First-principles data

IrSb<sub>2</sub>O<sub>5</sub> (space group P2<sub>1</sub>/c, no. 14) by r²SCAN+rVV10 (remark: the magnetic order is undecided) -> maximum local moment m<sub>max</sub> 0.18 μ_B, volume magnetization μ<sub>0M</sub> 0.02 T, abs(P(E<sub>F</sub>)) 28 %, energy of the lowest non-ferromagnetic order relative to the ferromagnetic state 0.0 meV per magnetic atom
manganese iron silicide MnFeSi<sub>5</sub> (space group Cmcm, no. 63) by r2SCAN meta-GGA -> volumetric mass density 4.56 g/cm3, formation energy with respect to competing phases 66 meV atom⁻¹, cohesive energy 4.62 eV/atom, electronic DOS g(E<sub>F</sub>) 0.27 per eV per atom
Bi<sub>2</sub>SiTe<sub>5</sub> (space group P-1, no. 2) by r²SCAN+rVV10 -> volumetric mass density 6.61 g/cm3, formation energy with respect to competing phases 18 meV atom⁻¹, cohesive energy 3.01 eV/atom
Au<sub>2</sub>SbI (space group P2<sub>1</sub>/m, no. 11) by r²SCAN+rVV10 -> magnetization M 0.00 μB per atom
MnInAl<sub>2</sub> intermetallic (space group P4/nmm, no. 129) by r2SCAN meta-GGA -> volume per atom 17.4 A^3/atom
CoInSn2 (space group Cmcm) by r2SCAN meta-GGA -> volume per atom 21.4 A^3/atom
CrHfNSe<sub>2</sub> (space group P-3m1, no. 164) by r²SCAN+rVV10 (remark: the magnetic order is undecided) -> magnetization M 0.60 μB per atom
Ti<sub>2</sub>CrGa<sub>5</sub> intermetallic (space group P4/mmm, no. 123), double counting: fixed, bands: pbesol, kelvin: 600 by PBEsol+DMFT at 600 K with a fixed double counting -> proportion of states on the magnetic ions at the poorer edge of the DMFT band gap, defined as 0 if the gap is absent or set by a broad band 0.00 %
Ca<sub>2</sub>C<sub>2</sub>Te (space group C2/m, no. 12) by r2SCAN meta-GGA -> bulk modulus 46 GPa
BaCO<sub>3</sub> (space group Cmcm, no. 63) by r2SCAN meta-GGA -> volumetric mass density 4.61 g/cm3, formation energy with respect to competing phases 79 meV atom⁻¹, cohesive energy 6.01 eV/atom [measured: BaCO3 (witherite, Pnma): density 4.29 g/cm³ (specific gravity)]
manganese cobalt carbide Mn<sub>2</sub>Co<sub>2</sub>C (space group P4/mmm, no. 123) by r2SCAN meta-GGA -> formation energy 0.03 eV/atom
Fe<sub>6</sub>InSn intermetallic (space group P-6m2, no. 187), double counting: fixed, bands: pbesol, kelvin: 600 by PBEsol+DMFT at 600 K with a fixed double counting, paramagnetic -> DMFT gap in the paramagnetic phase 0.0 eV, maximum single-axis long-lived local moment of the paramagnetic phase from DMFT 1.94 μ_B, largest single-axis instantaneous local moment from dynamical mean-field theory 2.41 μ_B